{"compound": "AgCuIn₂Se₄", "space_group": "No. 82", "system": "shear strain of +3% between the [001] and [100] directions", "method": "DFT (r2SCAN)", "average nearest-neighbor distance ⟨d_NN⟩ [Å]": 2.500, "minimum distance from Ag to its nearest neighbors [Å]": 2.635, "maximum first-shell bond length around silver [Å]": 2.651}
{"compound": "scandium monogermanide", "space_group": "No. 63", "system": "+1.6% (001) biaxial strain, out-of-plane dimension fixed", "method": "DFT (r2SCAN)", "average nearest-neighbor distance ⟨d_NN⟩ [Å]": 2.721, "minimum distance from Sc to its nearest neighbors [Å]": 2.808, "maximum first-shell bond length around scandium [Å]": 3.084}
{"compound": "In3AlPSb3", "space_group": "Amm2", "system": "on the lattice of In3AlAsSb3", "method": "DFT (r2SCAN)", "average nearest-neighbor distance ⟨d_NN⟩ [Å]": 2.645, "⟨d_NN⟩ (P site, 4-fold coordination) [Å]": 2.633}
{"compound": "Sn2O3", "space_group": "P21/c", "system": "-2.25% biaxial strain in the (001) plane, other dimensions held", "method": "DFT (r2SCAN)", "average nearest-neighbor distance ⟨d_NN⟩ [Å]": 2.059, "minimum distance from Sn to its nearest neighbors [Å]": 2.022, "maximum first-shell bond length around tin [Å]": 2.234}